Calculated properties

HSE06-D3(BJ)//r2SCAN+rVV10 with a CCSD(T) cluster correction run on F-covered SiO₂(0001) (α-quartz, 9.7 F/nm²), etch step (*O)2SiF2 + HCl(g) → (*O)SiClF2 + *OH (HCl breaking the Si-O back bond), A_cell = 1.44 nm² (remark: not checked against measurements) finished: adsorption energy of the pre-reaction complex (negative if exothermic) = -0.19 eV, reaction energy from separated reactants to product = 0.70 eV
PW6B95-D3(BJ)//ωB97X-D3(BJ) run on gas-phase reaction CH3C(O)OH + cyclo[OSiH2OSiH2OSiH2] → CH3C(O)OSiH2OSiH2OSiH2OH, second reactant: a molecular model of a siloxane ring of three Si; surface modeled: silica (remark: not checked against measurements) finished: singlet TS enthalpy relative to isolated reactants (T = 298 K) = 51.8 kJ mol⁻¹
transition-state theory on r2SCAN+rVV10 run on clean W(110), MoCl5 adsorbed on a full inhibitor layer of 1,3-dimethylimidazol-2-ylidene (bound by IMe → C5H7N2* + ½ H2; 3.4 per nm²), in-plane cell area 1.48 nm² (remark: not checked against measurements; with estimated vibrations) finished: Arrhenius activation energy for molecular desorption (400 °C) = 3.36 eV, log10 of the attempt frequency for molecular desorption in s⁻¹ at 400 °C = 18.7, log10[k_des,mol (s⁻¹)] at 250 °C = -13.7, log10[k_des,mol (s⁻¹)] at 400 °C = -6.5, log10[k_des,mol (s⁻¹)] at 550 °C = -1.9
HSE06 ΔSCF run on nitrided SiO₂ layer on (112̄0)-oriented 4H-SiC, N atom (bonded to 3 Si at 1.70 to 1.81 Å; 1.7 Å from the defect's centre; 0.9 Å into the 4H-SiC from the interface) at a Si dangling bond (backed by two C and one N) (charge +1; 0.9 Å into the 4H-SiC from the interface) in a stack (remark: atoms' shifts narrowly missed their lab check; one small model of the interface) finished: N 1s binding energy relative to the 4H-SiC valence band maximum, calibrated to one measured line = 397.08 eV